formula	space group	system	functional	remark	result
HgAs2	Pna2_1, orthorhombic	-	PBEsol	-	polycrystalline shear wave velocity 1.686 km/s; Debye temperature derived from elastic moduli 187.4 K
Mn2CoSn	F-43m, cubic	(111) plane strained biaxially by +2%	PBEsol	doubtful	density of states within about 0.2 eV of the Fermi energy 1.073 states/eV per atom; Fermi velocity averaged over the Fermi surface 1.093 10⁵ m/s; spin polarization P close to the Fermi level 74.78 %; max. atomic spin moment m_s 3.039 μ_B; strain energy E_s 9.955 meV atom⁻¹; direction-averaged in-plane stress σ_ip (positive for tension) 6.172 GPa
NaGaO2	R-3m	+3% biaxial strain in the (0001) plane, other dimensions held	r2SCAN+rVV10	-	calculated direct gap E_g,dir 3.706 eV
TiTaAl6	C2/m	-	LDA	doubtful: it includes the strain energy of another functional's geometry	formation energy per atom -0.38 eV per atom